First-principles data

## amorphous SiO2 with 4.1 OH per nm², tricarbonyl(trimethylenemethane)ruthenium adsorbed on a full inhibitor layer of (dimethylamino)dimethyl(3,3,3-trifluoropropyl)silane (bound by SiMe2(C2H4CF3)(NMe2) + H* → SiC5H10F3* + C2H7N; 2.1 per nm²), 1.45 nm² cell
optB88-vdW//r2SCAN+rVV10 results
remark: not checked against measurements; one patch of a glass that a learned potential made; the slab has a lower form
molecular adsorption energy (negative if bound): -0.84 eV

## amorphous HfO2 with 6.7 OH per nm², reaction Mo(PhEt)2 → Mo(PhEt)* + PhEt (Mo(PhEt)2 = bis(ethylbenzene)molybdenum), 1.19 nm² cell
optB88-vdW//r2SCAN+rVV10 results
remark: not checked against measurements; one patch of a glass that a learned potential made
reaction energy (from the separated reactants to the adsorbed products): -0.31 eV
reaction energy (from the separated reactants to the separated products): 0.56 eV
desorption energy of the gaseous product: 0.86 eV

## bare tungsten(110), reaction [C5H7O2]* + Hf(MeCp)2Me2 → Me* + [C5H7O2]Hf(MeCp)2Me* (Hf(MeCp)2Me2 = dimethylbis(methylcyclopentadienyl)hafnium) at a full inhibitor layer of acetylacetone (enol) (bound by Hacac → C5H7O2* + ½ H2; 2.7 per nm²), A = 1.48 nm², P = 10 Pa
transition-state theory on rev-vdW-DF2//r2SCAN+rVV10 results
remark: not checked against measurements; a higher saddle may lie on the way; an unconfirmed saddle; the product can fall back, so it assumes a further step that takes 1 s; with estimated vibrations
log10 of the net rate per site in s⁻¹, ignoring competing reactions (150 °C): -23.7
log10 of the net rate per site in s⁻¹, ignoring competing reactions (250 °C): -19.9
log10 of the net rate per site in s⁻¹, ignoring competing reactions (350 °C): -18.4

## bare ruthenium(0001), reaction Ru(tmm)(CO)3 → Ru(tmm)(CO)3* (between the inhibitors; Ru(tmm)(CO)3 = tricarbonyl(trimethylenemethane)ruthenium) at a full inhibitor layer of butyl(dimethylamino)dimethylsilane (bound by SiMe2(nBu)(NMe2) → SiC8H20N* + ½ H2; 1.9 per nm²), A = 1.57 nm², P = 10 Pa
transition-state theory on optB88-vdW//r2SCAN+rVV10 results
remark: not checked against measurements; from a constrained structure, not a true saddle; the inhibitors move aside, over an unknown barrier; the top may be a constrained point on the way into the layer; with estimated vibrations
log10 of the net rate per site in s⁻¹, ignoring competing reactions (150 °C): 1.3
log10 of the net rate per site in s⁻¹, ignoring competing reactions (250 °C): 0.7
log10 of the net rate per site in s⁻¹, ignoring competing reactions (350 °C): 0.1